DFT results

When phosphorus substituting for carbon in Hf<sub>4</sub>C<sub>3</sub>N (Pm-3m) (1-in-12 replacement) is calculated with PBEsol, the electronic DOS in a window of about ±0.4 eV centered on the Fermi energy is 0.200 states/eV per atom.